Compound	Symmetry	System	Method	Remark	Surface formation energy [J m-2]
Mo₂TiSi	P4₂/mmc, No. 131	(101) slab	r²SCAN	-	2.6
Sn₃InLi₂Cs₃	Pnma, No. 62	(001) slab	r²SCAN	perhaps lowered by a distortion	0.2
Rb₃SbTe₃Se	R3m, No. 160	(101̄1) slab	r2SCAN+rVV10	-	0.3
ScTaCo6	Fm-3m	(100) surface	r²SCAN	-	2.1
B₂AsP	I4̄2d, No. 122	(116) slab	r²SCAN	may be polar	1.8
MnTiSb	P4/nmm, No. 129	(001) slab	r²SCAN	-	0.7
ZnBeSe₂O₈	P4̄, No. 81	(001) slab	r²SCAN	-	0.7
VTi₃N₄	Pm3̄m, No. 221	(100) slab	PBEsol	-	1.5
MnFeCo2	Fm-3m	(210) surface	r²SCAN	-	2.7
lithium tetraiodoindate	P2₁/c, No. 14	(113̄) slab	r2SCAN+rVV10	-	0.1
TcTe2O6	I4cm	(112) surface	r²SCAN	-	0.7
NaTiC₂N₄	R3̄m, No. 166	(101̄4) slab	r²SCAN	-	0.4
Fe3Rh4	C2/m	(311) surface	r²SCAN	-	2.2
NbWO4	I41md	(100) surface	r²SCAN	-	1.4
V₃Zr₃C	Fd3̄m, No. 227	(211) slab	PBEsol	-	2.3
GaRhMn	P3m1, No. 156	(011̄3) slab	r²SCAN	-	1.5
BeSnAsP	Cc	(20-1) surface	r²SCAN	-	0.9
CoMn₃Sc₂	P6₃/mmc, No. 194	(101̄0) slab, no spin	PBEsol	-	2.4
ordered Cs₀.₅K₀.₅Cu₂F₆	I4̄m2, No. 119	(103) slab	r²SCAN	-	0.5
SnPb₂CaPo₂Te₂	Pmmm, No. 47	(120) slab	r2SCAN+rVV10	-	0.4
beryllium silicon nitride	R32, No. 155	(134̄1) slab	r²SCAN	may be polar	1.8
WNbAlMgN₄	P3m1, No. 156	(011̄1) slab	r²SCAN	-	2.3
MnTiGe	P6̄2m, No. 189	(101̄1) slab	r²SCAN	-	1.9
Cu₂AgAsS₄	Pmn2₁, No. 31	(120) slab	r²SCAN	-	0.3
WFe7C	I-4m2	(101) surface	r²SCAN	-	2.3
Fe₄TaP₂	P4₂/mnm, No. 136	(211) slab	r²SCAN	-	1.6
CuYS₂	Pnma, No. 62	(001) slab	r²SCAN	-	0.6
diarsenic triselenide	C2/m, No. 12	(203̄) slab	r2SCAN+D4	-	0.2
Bi₃Fe	Pnma, No. 62	(201) slab	r2SCAN+rVV10	-	0.4
trisodium orthoborate	P2₁/c, No. 14	(012) slab	r²SCAN	-	0.6
Au₂PtHf₄Si	Amm2, No. 38	(001) slab	r²SCAN	-	1.6
bismuth orthophosphate	C2/c, No. 15	(311̄) slab	r²SCAN	perhaps lowered by a distortion	0.2